DFT results

Calculations on LaYCu2Ga6 (Amm2) with GGA-PBEsol (remark: without LO-TO splitting) yield a highest Γ-point phonon frequency of 267 cm-1. With r2SCAN meta-GGA, we obtain for Mg2Zn2SSe3 (P3m1) (+2% [11-20] uniaxial strain, lateral dimensions fixed) an energy relative to the unstrained structure of 2.544 meV atom⁻¹ and a uniaxial stress σ (positive in tension) of 1.693 GPa. Calculations on Ba2PtH4 (I4/mmm) with HSE06 hybrid DFT yield an average electron effective mass of 0.50 m_e. Calculations on Ge2Sb2S2Te3 (R3m) with HISS+SOC yield a computed bandgap of 0.46 eV.